DFT results

At the PBE+D3(BJ) level, vanadium(IV) sulfide (VS2) [P-3m1] (+1.2% biaxial strain in the (0001) plane) shows a strain perpendicular to the (0001) plane of -0.677 %.

According to DFT (PBE), ordered Ge0.5Si0.5O2 [C2] (+1% biaxial strain in the (010) plane) has a maximum first-shell O–neighbour separation r_max of 1.771 angstrom and a strain perpendicular to the (010) plane of -0.152 %.

According to GLLB-SC, Pb2Zn2S3Se [P3m1] has a hole effective mass mh* harmonically averaged over directions of 0.750 m_e.

According to SevenNet-l3i5 (machine-learned potential), MgZn7Te8 [Pm] has a ΔEf of -0.52 eV per atom.

At the hybrid DFT (HSE06) level, a nanosheet of tungsten(IV) selenide (WSe2) (+6% uniaxial strain in its plane, at right angles to a shortest lattice vector, other dimensions held) shows a calculated bandgap energy of 0.00 eV.

At the PET-MAD-S 1.6 (machine-learned potential) level, a nanosheet of Ge2CO2 (+1.5% biaxial strain in its plane) shows an energy difference ΔE with respect to the unstrained lattice of 4.621 meV/atom and an average in-plane stress (tensile positive) of 2.463 N/m.

According to CHGNet 0.3.0 (machine-learned potential), PdZn3 [P-6m2] (remark: doubtful: it relaxed to a cell whose proportions differ from the given one's by over 8%) has a modulus of rigidity (Hill average) of 9.67 GPa, a Young's modulus (Voigt–Reuss–Hill average) of 27.90 GPa, a second-order elastic constant C11 of 94.16 GPa, a second-order elastic constant C12 of 68.27 GPa, a second-order elastic constant C13 of 70.14 GPa and a second-order elastic constant C33 of 122.8 GPa.

At the rev-vdW-DF2 level, VTaO5 [P21/m] shows a calculated minimum direct energy gap of 2.106 eV.

At the PBE+D3 level, SiGe [R-3m] shows a minimum optical phonon frequency ω_min at the Γ point (imaginary modes negative) of 77.92 cm^-1.

At the SevenNet-l3i5 (machine-learned potential) level, Ru3Sr2BaO9 [Cmmm] (-4.5% biaxial strain in the (100) plane) shows an energy difference ΔE with respect to the unstrained lattice of 37.13 meV/atom and an average in-plane stress (tensile positive) of -9.444 GPa.

As measured, unstrained NaBr (rock-salt, Fm-3m) has a band gap of 7.5 eV (approximate). According to hybrid DFT (HSE06), sodium bromide (NaBr) [Fm-3m] (on the lattice of AgBr) has a calculated bandgap energy of 5.54 eV.

At the DFT (PBE) level, ZrNbTaHfO8 [Cmm2] (remark: doubtful) shows an electronic density of states near the Fermi level (within about 0.4 eV) of 0.504 states/eV per atom.